{"formula": "Ag7ZrF15", "sg": "Cm", "xc": "r²SCAN", "ΔHf [eV/atom]": -1.9}
{"formula": "Mn₃Sr₅O₈", "sg": "F222, no. 22", "xc": "r2SCAN+U", "remark": "the magnetic order is undecided", "maximum on-site magnetic moment [Bohr magnetons]": 4.28, "saturation magnetization [T]": 0.25, "min(E_non-FM) − EFM [meV per magnetic atom]": -5}